Computed values

We ran r2SCAN on ordered CdS0.6Te0.4 in I-4m2, No. 119 and found that its electron effective mass m* is 0.11 m0. We ran PBEsol on Au3N in Pm-3m, No. 221 (remark: doubtful: the gap is so narrow that the bands may be inverted) and found that its electron effective mass m* is 0.35 m0. We ran r2SCAN+D3(BJ)-ATM on In2GaAl2P5 in R3m (remark: doubtful) and found that its electron effective mass m* is 0.17 m0. When InBi5S2Se2Te5 in Cm, No. 8 is calculated with r2SCAN+D3(BJ), the electron effective mass m* is 0.26 m0.